Simulation summary

Task: estimate the DFT-LDA result for CuPt3Al12 in Im-3m (remark: doubtful: it includes the strain energy of another functional's geometry).
Answer: CuAl3–PtAl3 mixing energy (Pm-3m endmembers as reference) -4.661 meV/atom